Simulation summary

Task: estimate the PET-OMAD-S (machine-learned potential) result for HfZr$_{2}$CN$_{2}$ [Imm2].
Answer: energy of formation -1.69 eV/atom